DFT results

Formula; Symmetry; Method; Static index of refraction (electronic only); Electronic contribution to the dielectric constant; n at 589 nm; Static electronic birefringence; Birefringence value (Δn) at λ = 589 nm; Absorption threshold for vertical transitions at α = 1 μm⁻¹ [eV]
Cs4Os2OCl10; Pbca; r2SCAN+rVV10 shifted to the HSE06 gap; 2.16; 4.66; 3.43; 0.296; 1.286; 1.87